Computed values

Q: What does GGA-PBEsol give for Ruddlesden-Popper Sr4Ti3O10 with 2 Zr for Ti in 2 formula units (lowest arrangement found, stress-free, space group P21/c, the ideal Ruddlesden-Popper cell's axes a ≤ b, single domain at 0 K and fixed strain) (remark: the same calculation in r2SCAN+rVV10 missed its lab check; the Ruddlesden-Popper cell can't hold tilts that may lower it; functionals disagree over twofold along one direction)?
A: The lowest principal static permittivity is 28.2, the middle principal static permittivity is 71.6 and the highest principal static permittivity is 87.4.

Q: What does GGA-PBEsol give for a perovskite SrTiO$_{3}$/SrZrO$_{3}$ (110) superlattice (1 and 3 cation planes alternating, σ = 0, space group P21, pseudocubic a ≤ b, monodomain, T = 0 K, strain held fixed) (remark: not checked against measurements; the cell is polar, so this may be a frozen ferroelectric's response; omits the quantum motion that keeps real SrTiO3 non-polar)?
A: The lowest principal static permittivity is 33.4, the middle principal static permittivity is 42.9 and the highest principal static permittivity is 48.9.

Task: estimate the DFT-LDA result for perovskite SrZrO3 with 1 Y for Zr and 1 interstitial H in 8 formula units (lowest arrangement found, stress-free, space group P1, pseudocubic axes a ≤ b ≤ c, single domain at 0 K and fixed strain) (remark: the same calculation in r2SCAN+rVV10 missed its lab check; the cell is polar, so this may be a frozen ferroelectric's response).
Answer: lowest principal static permittivity 27.3, middle principal static permittivity 32.3 and highest principal static permittivity 35.3

Task: estimate the r2SCAN+rVV10 with PBEsol's Born charges and ε∞ result for a rutile-type TiO$_{2}$–GeO$_{2}$ superlattice with (101) interfaces (2 then 2 cation planes per repeat, cell relaxed to zero stress and then held fixed, P21/c symmetry, axes referred to ideal rutile, one domain, 0 K) (remark: this method missed its lab check; undoped rutile TiO2 comes out much too soft).
Answer: lowest principal static permittivity 23.3, middle principal static permittivity 31.0 and highest principal static permittivity 39.2